- single germanium solute atom on a substitutional site 3.1 Å below the (100) surface of tungsten: rev-vdW-DF2 Ge height above the topmost atoms of the clean surface -3.12 Å, shift of Ge from its lattice site 0.05 Å, closest germanium–tungsten contact distance 2.71 Å, partial charge on Ge from Bader analysis -0.29 e, maximum host-atom displacement Δr_max 0.05 Å
- Ge in place of one Si atom in the top plane of the Si-terminated C54-TiSi2(111) surface, axes a < b < c: rev-vdW-DF2 (remark: the clean surface is partly reconstructed) Ge height above the topmost atoms of the clean surface 0.17 Å, shift of Ge from its lattice site 0.18 Å, closest germanium–silicon contact distance 2.49 Å, closest germanium–titanium contact distance 2.60 Å, partial charge on Ge from Bader analysis -0.42 e, maximum host-atom displacement Δr_max 0.05 Å
- Ge in place of one Ti atom 1.3 Å below the Al-terminated Al3Ti(110) surface, Ge relaxes off the site: rev-vdW-DF2 Ge height above the topmost atoms of the clean surface 0.19 Å, shift of Ge from its lattice site 1.44 Å, closest germanium–aluminum contact distance 2.71 Å, partial charge on Ge from Bader analysis -1.07 e, maximum host-atom displacement Δr_max 0.23 Å
- substitutional Ge at a lattice site 4.0 Å below the ferromagnetic Ni(111) surface: rev-vdW-DF2 Ge height above the topmost atoms of the clean surface -3.99 Å, shift of Ge from its lattice site 0.02 Å, closest germanium–nickel contact distance 2.48 Å, partial charge on Ge from Bader analysis 0.26 e, change in the slab's magnetic moment -2.5 μB, maximum host-atom displacement Δr_max 0.05 Å
- Co/Si-terminated CoSi2(110) with one Si atom 3.8 Å below the surface replaced by Ge: rev-vdW-DF2 Ge height above the topmost atoms of the clean surface -3.77 Å, shift of Ge from its lattice site 0.03 Å, closest germanium–cobalt contact distance 2.35 Å, closest germanium–silicon contact distance 2.69 Å, partial charge on Ge from Bader analysis 0.22 e, maximum host-atom displacement Δr_max 0.08 Å
- Ge in place of one Si atom in the top plane of the Mo/Si-terminated tetragonal MoSi2(110) surface: rev-vdW-DF2 Ge height above the topmost atoms of the clean surface 0.22 Å, shift of Ge from its lattice site 0.22 Å, closest germanium–silicon contact distance 2.58 Å, closest germanium–molybdenum contact distance 2.64 Å, partial charge on Ge from Bader analysis -0.19 e, maximum host-atom displacement Δr_max 0.06 Å
- Ge_Rh substitutional defect 3.3 Å beneath the Si-terminated MnP-type RhSi(011) surface, axes b < a < c: rev-vdW-DF2 (remark: a whole plane shifted sideways, so it may depend on the slab's size; metastable, as a structure with a displaced host atom lies lower) Ge height above the topmost atoms of the clean surface -3.17 Å, shift of Ge from its lattice site 0.17 Å, closest germanium–silicon contact distance 2.55 Å, closest germanium–rhodium contact distance 2.65 Å, partial charge on Ge from Bader analysis 0.10 e, maximum host-atom displacement Δr_max 0.44 Å
- Ge-substituted Mo(100) (one host atom replaced in the top layer): rev-vdW-DF2 Ge height above the topmost atoms of the clean surface 0.08 Å, shift of Ge from its lattice site 0.23 Å, closest germanium–molybdenum contact distance 2.72 Å, partial charge on Ge from Bader analysis -0.46 e, maximum host-atom displacement Δr_max 0.22 Å
- substitutional Ge at a top-layer Si site of the Si-terminated Mo3Si(110) surface: rev-vdW-DF2 Ge height above the topmost atoms of the clean surface 0.12 Å, shift of Ge from its lattice site 0.12 Å, closest germanium–molybdenum contact distance 2.64 Å, partial charge on Ge from Bader analysis -0.47 e, maximum host-atom displacement Δr_max 0.03 Å
- Ge in place of one N atom 2.4 Å below the N-terminated ε-TaN(10-11) surface: rev-vdW-DF2 Ge height above the topmost atoms of the clean surface -2.22 Å, shift of Ge from its lattice site 0.21 Å, closest germanium–tantalum contact distance 2.33 Å, closest germanium–nitrogen contact distance 2.62 Å, partial charge on Ge from Bader analysis -0.71 e, maximum host-atom displacement Δr_max 0.44 Å
- Al/Ru-terminated RuAl(110) with one Ru atom 2.1 Å below the surface replaced by Ge: rev-vdW-DF2 Ge height above the topmost atoms of the clean surface -1.92 Å, shift of Ge from its lattice site 0.20 Å, closest germanium–ruthenium contact distance 2.55 Å, closest germanium–aluminum contact distance 2.70 Å, partial charge on Ge from Bader analysis -0.42 e, maximum host-atom displacement Δr_max 0.42 Å
- Al/Co-terminated CoAl(110) with one Co atom 4.1 Å below the surface replaced by Ge: rev-vdW-DF2 Ge height above the topmost atoms of the clean surface -4.02 Å, shift of Ge from its lattice site 0.12 Å, closest germanium–aluminum contact distance 2.55 Å, closest germanium–cobalt contact distance 2.73 Å, partial charge on Ge from Bader analysis -1.32 e, maximum host-atom displacement Δr_max 0.21 Å
- Ge substituting for one Nb atom at a depth of 3.3 Å in Si-terminated NbSi2(10-12): rev-vdW-DF2 (remark: metastable, as a structure with a displaced host atom lies lower) Ge height above the topmost atoms of the clean surface -3.17 Å, shift of Ge from its lattice site 0.66 Å, closest germanium–silicon contact distance 2.50 Å, closest germanium–niobium contact distance 2.83 Å, partial charge on Ge from Bader analysis -0.22 e, maximum host-atom displacement Δr_max 0.34 Å
- germanium substituted for one titanium atom lying 4.2 Å beneath the aluminum-terminated (110) surface of gamma TiAl, indices of the four-atom cell: rev-vdW-DF2 Ge height above the topmost atoms of the clean surface -4.16 Å, shift of Ge from its lattice site 0.00 Å, closest germanium–titanium contact distance 2.63 Å, closest germanium–aluminum contact distance 2.87 Å, partial charge on Ge from Bader analysis -1.22 e, maximum host-atom displacement Δr_max 0.20 Å
- Al/Ir-terminated IrAl(110) with one Ir atom 4.4 Å below the surface replaced by Ge: rev-vdW-DF2 Ge height above the topmost atoms of the clean surface -4.24 Å, shift of Ge from its lattice site 0.19 Å, closest germanium–aluminum contact distance 2.66 Å, closest germanium–iridium contact distance 2.83 Å, partial charge on Ge from Bader analysis -0.50 e, maximum host-atom displacement Δr_max 0.17 Å
- Al/Rh-terminated RhAl(110) with one Rh atom 0.2 Å below the surface replaced by Ge: rev-vdW-DF2 Ge height above the topmost atoms of the clean surface 0.21 Å, shift of Ge from its lattice site 0.40 Å, closest germanium–aluminum contact distance 2.72 Å, closest germanium–rhodium contact distance 2.83 Å, partial charge on Ge from Bader analysis -0.60 e, maximum host-atom displacement Δr_max 0.19 Å